Simulation summary

## O vacancy near the SiO₂/Si(001) interface (model 3), 0.9 Å into the Si from interface 1, total charge 0, reaction: Si-Si + H2O → Si-OH + H-Si
HISS results
remark: one path at one site in one model; the bonds that change differ from those named; not checked against measurements
saddle-point energy relative to the neutral site and H₂O at infinite separation: 0.40 eV
E_FS relative to neutral site + H₂O(g): -1.21 eV